First-principles data

Ba$_3$Rh$_4$Sb$_4$ [Immm] was studied in r²SCAN+rVV10, where its magnetisation equals 0.019 T and its spin polarisation at Fermi level equals -2 %.

Chevrel phase ErMo$_6$S$_8$ was studied in DFT-r2SCAN, where its mean interband ε2 from 800 to 2500 nm equals 2.9.

Within DFT-r2SCAN, CoAgZn2 [P4/mmm] is found to have a permittivity at 633 nm (ε1) of -10 and a permittivity at 633 nm (ε2) of 24.

Within r²SCAN+rVV10, Sr2PtP [P21/m] is found to have a states at the Fermi level per eV per atom of its element (Sr 4d) of 0.50, a states at the Fermi level per eV per atom of its element (Pt 5d) of 0.19 and a states at the Fermi level per eV per atom of its element (P 3p) of 0.33.

Within DFT-HSE06, Na$_2$PbHgBr$_6$ [R3] is found to have a calculated band gap of 2.71 eV.

Within r²SCAN+U, FeSc$_2$SnO$_6$ [P1] is found to have a calculated least direct gap of 2.19 eV and a calculated band gap with spin-orbit coupling of 2.19 eV.

Within DFT-r2SCAN, MgHgS$_2$ [R-3m] is found to have a calculated least direct gap of 2.40 eV and a calculated band gap with spin-orbit coupling of 1.90 eV.

Within DFT-r2SCAN, Y$_4$ScZn$_5$ [P4/mmm] is found to have a mean Bader basin volume (Y) of 17.5 Å³, a mean Bader basin volume (Sc) of 12.8 Å³ and a mean Bader basin volume (Zn) of 27.0 Å³.

Au$_{12}$Zn$_3$Al [P4/mmm] was studied in DFT-r2SCAN, where its absorption of a small sphere in water (400 to 700 nm) equals 25 μm²/μm³ and its absorption of a small sphere in water (700 to 1350 nm) equals 1.7 μm²/μm³.

Within r²SCAN+U, Li2CeVO4 [I-4m2] is found to have a net moment of 0.00 μB/atom.

Within DFT-r2SCAN, ErAl$_3$ [Pm-3m] is found to have a volume of 18.6 Å³/atom.

Within r²SCAN shifted to the HSE06 gap, Cd3(SeO3)2Cl2 [C2/m] is found to have an onset of direct absorption at 1 per μm of 4.59 eV, a calculated onset above band gap of 0.17 eV, an onset of direct absorption at 10 per μm of 5.36 eV, a direct absorption at 589 nm of 0.00 per μm and an efficiency of an ideal solar cell 0.5 μm thick by direct absorption of 0.0 %.